DFT results

At the LDA level, ordered Si$_{0.125}$Ge$_{0.875}$ (No. 38) ([010] axis strained uniaxially by +2%) shows a volume of 22.6 Å³ per atom. According to SCAN, IrNiSiZn (No. 216) (6 GPa) has a volume of 12.0 Å³ per atom.